Calculated properties

We ran DFT (PBEsol) on tetragonal gadolinium hafnium hydride (GdHfH4) (space group P4/mmm, No. 123) and found that its f-electron excitation energy to the unoccupied bands in the Hubbard-I approximation is 7.7 eV.